{"compound": "hexagonal GaFeNd3Se7", "space_group": "P63, hexagonal", "method": "r²SCAN", "electrons per atom (filled shells, Nd 5d)": 1.8, "electrons per atom (filled shells, Fe 3d)": 6.4, "band centre from the valence band top (filled shells, Fe 3d) [eV]": -3.20, "electrons per atom (filled shells, Ga 4s)": 1.0, "band centre from the valence band top (filled shells, Ga 4s) [eV]": -7.87, "electrons per atom (filled shells, Ga 4p)": 1.7}